Simulation summary

Si-terminated C49-TiSi2(021) slab (cell edges a < c < b) with adsorbed O2 by RPBE//rev-vdW-DF2 (remark: the same calculation in rev-vdW-DF2 missed its lab check on binding energies; some starts fell apart, so it may be short-lived) → adsorption Gibbs free energy ΔG_ads(T, p) at T = 200 °C and p = 10 Pa, harmonic approximation -0.88 eV, adsorption Gibbs free energy ΔG_ads(T, p) at T = 300 °C and p = 10 Pa, harmonic approximation -0.63 eV, adsorption Gibbs free energy ΔG_ads(T, p) at T = 400 °C and p = 10 Pa, harmonic approximation -0.39 eV
CH3C(C)CHC(C)CH3 adsorbed on Ru(0001) with a precoverage of 2.0 CN nm⁻², 1.02 nm² of surface per periodic cell by optB88-vdW//rev-vdW-DF2 (remark: the same calculation in rev-vdW-DF2 missed its lab check on clean surfaces) → E_f (vs. CH4(g), H2(g)) 4.80 eV, change in adsorbate binding energy from the clean surface (positive = weakened, negative = strengthened) 0.01 eV
amorphous TiO2 surface with an OH density of 4.1 nm⁻², reaction O-H* + RuO4 → O-RuO3(OH)*, cell footprint 1.46 nm² by HSE06-D3(BJ)//r²SCAN+rVV10 (remark: r2SCAN+rVV10 missed its lab check on barriers; one patch of a glass that a learned potential made) → ΔE‡ (from the adsorbed state) 1.50 eV, transition-state energy relative to the separated reactants 0.90 eV
low-density amorphous structure of InGaZnO4 at 5.53 grams per cubic centimetre, Ga atom (bonded to 4 O; to 5 O without the defect; 2.45 Å from the defect) at an O vacancy holding one H (charge -1; as H on metal; the missing O was bonded to 1 In, 2 Ga and 1 Zn; nearest metals Ga at 1.8 Å, In at 2.5 Å, Ga at 2.5 Å, Zn at 2.7 Å and Zn at 2.9 Å) by LAK on r²SCAN geometries (remark: such values missed their lab check; a learned potential made the glass; it may ionize in a larger cell; metals trap two of the electrons, and in HSE06 such forms are almost never as stable as charge +1; includes a lasting rearrangement of the glass) → C_Q (e²qQ/h) of ⁷¹Ga 20.1 MHz